- KLaHf2Se6 (P4/mmm): revPBE heat of formation -1.30 eV per atom
- LiBSiO4 (I-4): DFT (PBEsol) heat of formation -2.65 eV per atom
- Ba2ZrTaO6 (P4/mmm): DFT (PBE) heat of formation -3.10 eV per atom
- Ti4MoCN4 (Imm2): SevenNet-0 (machine-learned potential) heat of formation -1.33 eV per atom